Computed values

Ga₂Se₃ (monolayer, structure type α-In₂Se₃), uniform polarization reversal at fixed lattice, starting with the fourfold metal below and sixfold above, s is the path length over all atoms by r²SCAN+rVV10 (remark: not checked against measurements) → height of the middle anion above the metals' mean at s = 0.29 Å 0.35 Å, height of the middle anion above the metals' mean at s = 0.68 Å 0.31 Å, height of the middle anion above the metals' mean at s = 1.07 Å 0.25 Å, height of the middle anion above the metals' mean at s = 1.43 Å 0.17 Å, height of the middle anion above the metals' mean at s = 1.65 Å 0.12 Å, height of the middle anion above the metals' mean at s = 1.98 Å 0.05 Å